Simulation summary

GGA-PBEsol run on rhombohedral RaPH (space group R3m) (remark: doubtful: two programs disagree under PBEsol) finished: highest zone-centre vibration of the computed cell = 2114 cm⁻¹
SCAN+rVV10 run on cubic La4N3 (space group Pm-3m) finished: density of states within about 0.2 eV of the Fermi level = 0.316 states/eV per atom